According to HSE06-D3(BJ)//r2SCAN+rVV10, the etch step Cl2(g) → Cl (on a further Ge) + Cl (on the site's own Ge), with the surface's Ge-Ge and Ge-Ge parted, and Ge-H formed (the first reaction of Cl2 near the Ge-Ge chain bond of (*Ge)(*GeH)2GeH) on slab of Ge(110) whose top-layer atoms are each capped with one H (periodic slab with a lateral area of 1.36 nm²) (remark: r2SCAN+rVV10 missed its lab check on barriers; a lower path may exist; another bond may react more easily) has an energy barrier from the adsorbed reactants to the transition state of 1.00 eV, a TS energy relative to isolated reactants of 0.80 eV and an activation energy of the reverse reaction of 1.89 eV.
According to RPBE//r2SCAN+rVV10, the etch step (*N)2(*NH)SiF + HF(g) + H2O(g) → (*N)2SiF2···*NH2 + H2O(g) (HF adding across the Si-N back bond (to *NH), with H2O as the proton's relay; biaxially strained by +4%) on (0001) face of beta-Si3N4 carrying 6.0 NH2 and 6.0 NH groups per square nanometer (periodic slab with a lateral area of 1.62 nm²) (remark: r2SCAN+rVV10 missed its lab check on barriers; the saddle covers only part of the step) has an energy barrier from the adsorbed reactants to the transition state of 1.33 eV and an overall energy barrier (largest increase from any state to a subsequent one, including desorption) of 1.33 eV.
According to r2SCAN+rVV10, the reaction OH* + EtOH → OEt* + H2O (surface group's replacement) on low-cristobalite SiO2(101) carrying 4.9 single (Q³) SiOH groups per 100 Å² (periodic cell with a 1.63 nm² cross section) (remark: not checked against measurements) has an Ea (from the adsorbed state) of 1.46 eV, a TS energy relative to isolated reactants of 0.58 eV and a transition-state energy relative to the adsorbed products of 1.41 eV.
According to HSE06-D3(BJ)//r2SCAN+rVV10, the reaction O-Zr(OtBu)3* + H2O → O-Zr(OH)(OtBu)2* + tBuOH (co-reactant's ligand exchange; following O-H* + Zr(OtBu)4 → O-Zr(OtBu)3* + tBuOH; the grafted Zr is bonded to two O of the surface) on hydroxylated monoclinic ZrO2(-111), with 4.5 bridging OH per nm² (1.33 nm² cell) (remark: r2SCAN+rVV10 missed its lab check on barriers; a higher saddle may lie on the way; the barrier may be largely the molecule's release from another site) has an Ea (from the adsorbed state) of 1.12 eV, a TS energy relative to isolated reactants of -0.04 eV, a transition-state energy relative to the adsorbed products of 0.49 eV and an overall energy barrier including desorption (largest rise from any state to a subsequent one) of 1.12 eV.
According to r2SCAN+rVV10, the reaction CH3* + H* → CH2* + H2(g) (elimination from an adsorbed fragment; the group's H leaves with the other site's H) at the two atoms of one dimer (Si-CH3 and Si-H) on otherwise H-covered 3C-SiC(001)-2×1 (1.52 nm² cell) (remark: not checked against measurements; a spin crossing wasn't calculated) has an activation energy barrier (Ea) of 3.53 eV and a barrier for the back reaction of the adsorbed products of 0.23 eV.
At the HSE06-D3(BJ)//r2SCAN+rVV10 level, the etch step (*Si)3SiCl + H(g) → (*Si)2SiHCl + *Si• (H• breaking the Si-Si back bond) on Si(111) whose top-layer Si atoms each carry one Cl (lateral cell area of 1.15 nm²) (remark: this method missed its lab check on barriers; semilocal DFT tends to lower or remove radicals' barriers; the saddle may be that of another motion) shows an intrinsic activation energy (relative to the adsorbed reactant) of 0.28 eV, a transition state energy with respect to the separated reactants of 0.27 eV, an Ea,rev of 0.78 eV and an overall barrier height, max(Ej − Ei) for state j after state i of 0.28 eV.
According to r2SCAN+rVV10, the etch step F(g) → F (on its neighbour Si), with none of the surface's bonds parted, though Ge-Si is stretched to 3.0 Å (the first reaction of F• near the Ge-Si back bond of (*Si)2(*SiF)GeF) on (100)-(2×1) Si0.5Ge0.5 with one F on each dimer atom (near the site: one Si atom starts bonded to Si at 2.35, Ge at 2.39, Ge at 2.40, Ge at 2.40 Å, 1.22 nm² cell) (remark: this method missed its lab check on barriers; another bond may react more easily; no saddle was found; one random arrangement of the alloy; semilocal DFT tends to lower or remove radicals' barriers) has an activation energy referenced to the starting configuration of the path of 0.00 eV.
According to r2SCAN+rVV10, the reaction MgCp2 → Mg(C5H5)* + C5H5* (dissociative adsorption) on clean TiN(100) (1.16 nm² slab cell) (remark: this method missed its lab check on barriers; a higher saddle may lie on the way; a lower path may exist; a structure isn't fully relaxed; the saddle covers only a later part of the step; the saddle may be that of another motion) has a reaction barrier referenced to the starting point of the path of 0.58 eV, an ETS relative to separated reactants of -0.49 eV and an overall kinetic barrier (largest cumulative energy climb between any state and a later one) of 0.58 eV.